Simulation summary

compound & symmetry & system & method & E_vac − EF [eV] \\
\hline
Cu6La2P5(107) surface & I4/mmm & - & r2SCAN & 4.3 \\
TiSmGe(001) surface & I4/mmm & - & r2SCAN & 2.3 \\
Mn2TaB4(015) surface & Immm & - & r2SCAN & 4.5 \\
RbN2 & Immm & (010) surface & r2SCAN & 1.2 \\
Fe2ScSi2(105) surface & I4/mmm & - & r2SCAN & 4.0 \\
NbAg2 & P6/mmm & (10-10) surface & r2SCAN & 4.9 \\
Ti3Si(0001) surface & P63/mmc & - & r2SCAN & 4.3 \\
Ge3Te4(0001) surface & R-3m & - & r2SCAN+rVV10 & 4.9 \\
Fe5Si3(10-12) surface & P63/mcm & - & r2SCAN & 4.7 \\
Sc6Ni2Rh & Immm & (011) surface, no spin & r2SCAN & 3.5 \\
NiTc(114) surface & I41/amd & non-spin-polarized & r2SCAN & 4.5 \\
Zn3Hf2(001) surface & Cmcm & - & r2SCAN & 4.3 \\
V5Ti(310) surface & C2/m & - & r2SCAN & 4.7 \\
CoV(110) surface & Pm-3m & - & r2SCAN & 4.4 \\
B2 NiMn(211) surface & Pm-3m & - & r2SCAN & 4.2 \\
Ag3La5(001) surface & I4/mcm & - & r2SCAN & 3.2 \\
Ti2LiO4 spinel(111) surface & - & - & r2SCAN & 3.0 \\
ScHfSi2 & P21/m & (010) surface & r2SCAN & 3.7 \\
Pt3Ge & I4/mcm & (301) surface & r2SCAN & 5.0 \\
MnAlB & Cmcm & (010) surface & r2SCAN & 3.8 \\
B2 titanium aluminide(110) surface & - & - & r2SCAN & 4.5 \\
CaW3O9 & P21/m & (001) surface & r2SCAN & 5.5 \\
Mn5Ir & Cmmm & (100) surface & r2SCAN & 4.2 \\
CoTa2B2(011) surface & Immm & - & r2SCAN & 3.8 \\